When a neutral S vacancy in ScPS4 (space group P-1) is calculated with r²SCAN+rVV10 with the RPA's correction, the energy to create a vacancy of the most electronegative constituent (RPA-corrected) is 1.55 eV.

When a neutral B vacancy in WCoB (space group Pnma) is calculated with r²SCAN with the RPA's correction, the energy to create a vacancy of the most electronegative constituent (RPA-corrected) is 2.73 eV.

When a neutral O-site vacancy in ClO2RaSb (space group Cmcm) is calculated with r²SCAN+rVV10 with the RPA's correction, the energy to create a vacancy of the most electronegative constituent (RPA-corrected) is 4.34 eV.